Formula; Space group; System; Theory; Remark; Result
MoC; P-6m2, #187; dissolved Ga, rich limits from the elemental reference phases or the onset of spontaneous vacancy formation, neglecting secondary compound phases; optB86b-vdW on r2SCAN geometries; "the same calculation in r2SCAN missed its lab check; this route is in doubt"; "equilibrium Ea for Mo-vacancy-assisted diffusion from the ground-state site, Mo-rich 8.40 eV; activation energy for Mo-vacancy-mediated diffusion at equilibrium under C-rich conditions, referenced to the most stable site 7.95 eV"
monoclinic ZrO2; P21/c, #14; gallium–lanthanum defect pair (GaZr–LaZr), charge -1, spin 1/2, about C1 symmetry, nucleus: Ga with 5 O at 1.91 to 2.05 Å, part of the defect, 2.89 Å from the atom with the most spin; r2SCAN on HSE06 geometries; this charge is never the stable one; "nuclear quadrupole coupling constant (NQCC) of gallium-69 -11.7 MHz; spin density integrated over the atom's Voronoi cell -0.004 electrons"
single Co adatom on hydroxylated monoclinic HfO2(-111), with 2.3 terminal OH and 2.3 bridging OH per nm²; -; before reaction with the surface; rev-vdW-DF2; the same calculation in r2SCAN+rVV10 missed its lab check; binding energy relative to the free atom (positive = bound) 2.41 eV
β-Si3N4; -; magnesium–silicon defect pair (MgSi–SiN), N site, CN = 3 (Si), d_avg = 1.74 Å, M = 1 μB (q = -2), 0 μB (q = -3); DD-r2SCAN; "the pair isn't bound at some charges; such values missed their lab check"; "emission linewidth at 0 K for electron capture by the -2 charge state 0.53 eV; photoluminescence linewidth at 0 K for recombination of a valence-band hole with the defect in charge state -3 0.58 eV"
amorphous Ga-Zn-O with Ga:Zn = 1:1; -; "O atom (bonded to 2 Ga and 1 Zn; 2.33 Å from the defect) at interstitial H (charge -1; as a hydroxyl; nearest metals Ga at 2.4 Å, Ga at 2.6 Å, Zn at 2.7 Å, Ga at 2.8 Å and Ga at 2.8 Å)"; r2SCAN; "not checked against measurements; a learned potential made the glass; metals trap two of the electrons; without the cell's charged background, about 0.2 eV higher per unit of positive charge; with the core hole its sign may differ"; "initial-state oxygen 1s core-electron binding energy minus its mean value in the film without defects -0.46 eV; ΔEB(O 1s, initial state) with respect to the same site in the defect-free cell -0.10 eV"
Al(C2H5)(CH3) adsorbed on Al-terminated D023-ZrAl3(110); -; -; r2SCAN+rVV10//rev-vdW-DF2; "the same calculation in rev-vdW-DF2 missed its lab check; some starts fell apart, so it may be short-lived"; energy of formation from Al(s), CH4(g) and H2(g) 1.48 eV
bare Mo(110) surface; -; ordered monolayer of the carboxylic acid C12H25NO2 (R-COOH → RCOO* + ½ H2, R = 11-aminoundecyl), 3.58 molecules/nm², 1 per cell; rev-vdW-DF2; "this kind of calculation missed its lab check; a carboxylate has bent over, and binds through its carbon too"; SAM thickness (uncoated surface's top atom to molecules' top atom, H atoms excluded) 11.3 angstrom
GaN (P63mc) at a doping level of 2.7×10²¹ cm⁻³ (6.25% substitution of N by F); -; supercell with periodic neutral dopants, lattice constants from r2SCAN for the undoped host, m site, no spin-orbit; LAK on r2SCAN geometries; "not checked against measurements; another form is close in energy, and other methods may prefer it; the conduction band edge is ill-defined"; "doping-induced shift of the lowest level of the split conduction band edge -2.222 eV; spectral weight of the lowest level of the split conduction band edge 23 %; energy shift on doping of the second-lowest component of the split conduction band minimum 0.538 eV; spectral weight (split conduction band edge, 2nd-lowest level) 67 %"
reconstructed hydroxylated tetragonal SrTiO3(001), SrO-terminated, with OH bridging two Sr and lattice OH, after replacing 3.3 OH per nm² by Br; -; removal of one surface atom as SrBr2(g), surface unit cell of 1.21 nm²; r2SCAN+rVV10; "not checked against measurements; an upper bound"; lowest-energy removal cost among the sites examined, any ligands taken off the surface 4.33 eV
amorphous CaMgSi2O6 network; -; reaction Ca-O + H2 → Ca-H + H-O of one molecule with one Ca-O bond, representative site with a 2.47 Å Ca–O bond, target Ca bound to 5 O, leaving O bound to 1 Si, 2 Mg and 1 Ca inclined at 92°, 97° and 117° to the bond; r2SCAN+rVV10; a learned potential made the glass; "calculated HOMO–LUMO gap at Γ of the initial molecule-free cell 4.73 eV; calculated reactant-state energy gap of the cell at the Gamma point (molecule alongside) 4.81 eV; calculated zone-centre energy gap of the cell at the reaction's saddle point 3.01 eV; calculated HOMO–LUMO gap of the product cell at Γ 3.54 eV"
Sc_Ti in γ-TiAl(110) (Al termination, site depth 4.2 Å); -; (hkl) based on the 4-atom cell; RPBE on rescaled rev-vdW-DF2 geometries; the same calculation in rev-vdW-DF2 missed its lab check on pure metals; substitutional formation energy E_form (Sc supplied by solid scandium, Ti removed to solid titanium) 0.28 eV
OH-terminated α-cristobalite SiO2(101) with 4.9 single Si-OH groups per nm²; -; "band of the rock of CH3 bonded to two Al (mixed with the Si-O stretch of OH bonded to Al and Si; the higher in wavenumber of 2 such; one mode per cell) at the reacting site after the step O-SiMe3* + Al2Me6 → O-Al2Me5* + SiMe4 (earlier: SiMe3(NMe2) binds at O-H and loses NMe2 as HNMe2), 1.6 nm² supercell"; r2SCAN+rVV10; "not checked against measurements; the product may have lower forms"; IIR per cell (E ⊥ surface) 4.6 km/mol
AlAs; -; interstitial silver diffusion, path: the lowest for long-range travel, charge +1; HSE06; "a rival form or path lies close; not checked against measurements"; "ΔVm (> 0 if the migration barrier rises under compression) 4.4 Å³; rate of change of the diffusion barrier with equibiaxial tensile strain in the (001) plane -22 meV/%; smallest signed change in migration barrier per unit tensile strain over all orientations, uniaxial stress along [110] -23 meV/%; largest (most positive) strain coefficient of the migration energy among orientations, under uniaxial tension along [110] 2 meV/%"
O_i near the a-Al2O3/a-In3GaZn2O8 interface; -; in a-Al2O3, 0.3 Å from interface 1, nearest neighbours 3 Al (q = 0) and 3 Al + 1 In (q = -2); HSE06; "one site in one model; the defect moves or rebonds away from this site; this method missed its lab check"; "thermodynamic charge-state transition energy (0/-2) measured from the valence band top of amorphous In3GaZn2O8 1.95 eV; conduction band minimum of amorphous In3GaZn2O8 minus the (0/-2) charge transition level 0.31 eV; thermodynamic charge-state transition energy (0/-2) measured from the valence band top of amorphous Al2O3 1.79 eV; conduction band minimum of amorphous Al2O3 minus the (0/-2) charge transition level 3.64 eV"
Ni3Si; Pm-3m, #221; L1₂, sheared along [11-2] on (111), normal and other shear stresses relaxed; PBEsol; past the first instability in r2SCAN; Cauchy shear stress at 21% shear strain 7.92 GPa
amorphous Ga-Zn-O with Ga:Zn = 1:5; -; "O atom (bonded to 1 Ga and 3 Zn; 3.93 Å from the defect) at interstitial H (charge +1; as a hydroxyl; nearest metals Zn at 2.3 Å, Zn at 2.5 Å, Zn at 2.5 Å, Zn at 2.6 Å and Zn at 2.7 Å)"; LAK on r2SCAN geometries; "such values missed their lab check; a learned potential made the glass"; ¹⁷O C_Q 3.24 MHz
polar orthorhombic (Pca21) ZrO2 with Zn on 3.12% of the cation sites and compensating vacancies on 1.56% of the O sites; -; biaxially strained (-2%) (111) film, single Zr31ZnO63 SQS, coherent polarization reversal through the tetragonal structure; LDA; not checked against measurements; "transition-state energy for polarization switching, relative to the initial polar state 23.8 meV per formula unit; energy of the switched state relative to the initial state, with the dopant sites unchanged 8.8 meV per formula unit; switched charge density along c divided by two (Ps) 54.2 μC/cm2"
atomic Al on Al-precovered Ru(0001) (13.8 Al/nm²); -; 1.02 nm² surface supercell; r2SCAN+rVV10//rev-vdW-DF2; "the same calculation in rev-vdW-DF2 missed its lab check on clean surfaces; the surface itself rearranges"; "formation energy relative to the Al bulk phase -0.75 eV; shift in adsorption energy vs. the clean surface (positive if weaker) 0.04 eV"
otherwise clean AlN(10-10) surface; -; "reaction Ga(C2H5)3(g) + NH2* → NH(Ga(C2H5)2)* + C2H6(g) (exchange with a surface group; the two bonds swap partners) at a surface Al atom, neighbouring N site occupied by H, cell area 1.23 nm²"; r2SCAN+rVV10; -; d(Ga-N) of the new bond, product 1.88 angstrom
the gas-phase dissociation WF5(NiPr2)⁺ → WF4(NiPr2)⁺ + F; -; -; ωB97M-V//ωB97X-D3(BJ); "not checked against measurements; the ion is at best metastable"; D(0 K) 2.88 eV
amorphous form of Ga2O3; -; "Ga atom (neighbours O at 1.86, 1.87 and 1.88 Å; H at 1.62 Å; nearest metal Ga at 3.03 Å; 1.62 Å from the defect) at an O vacancy holding two H (charge +2; as one H on metal and a hydroxyl; the missing O was bonded to 3 Ga; nearest metals Ga at 1.7 Å, Ga at 2.1 Å, Ga at 2.9 Å, Ga at 3.3 Å and Ga at 3.4 Å)"; HSE06 on r2SCAN geometries; "such values missed their lab check; a learned potential made the glass"; "⁷¹Ga C_Q 11.1 MHz; electric-field-gradient (EFG) asymmetry η 0.82"
4H-SiC; -; carbon–nitrogen defect pair (C_i–N_i), ground-state structure at each charge state q; DD-r2SCAN; not checked against measurements; "lowest principal elastic dipole moment at charge -1 and EF = Ev (positive sign: defect expands the lattice) 12.4 eV; elastic dipole P_mid (intermediate eigenvalue, positive for outward expansion of the crystal), charge -1, EF = VBM 19.6 eV; P1 in the -1 charge state for EF = Ev (elastic dipole principal values ordered P1 ≥ P2 ≥ P3, positive for dilatation of the crystal) 54.6 eV"
amorphous In-Ga-Zn oxide (In:Ga:Zn = 1:2:1); -; "O atom (bonded to 1 In, 1 Ga and 2 Zn; 3.00 Å from the defect) at an O vacancy (charge 0; the missing O was bonded to 2 In and 1 Ga; nearest metals Zn at 1.5 Å, Ga at 1.8 Å, In at 2.2 Å, In at 2.4 Å and In at 3.7 Å)"; r2SCAN; "not checked against measurements; a learned potential made the glass; with the core hole its sign may differ"; "initial-state oxygen 1s core-electron binding energy minus its mean value in the film without defects 0.21 eV; ΔEB(O 1s, initial state) with respect to the same site in the defect-free cell 0.03 eV"
AlGaSb2; P-4m2, #115; tantalum atom occupying an aluminum lattice site (TaAl), ordered alloy; r2SCAN+rVV10; -; "Bader charge of the Ta atom in charge state +1 1.11 e; Bader charge of the Ta atom in charge state 0 1.00 e"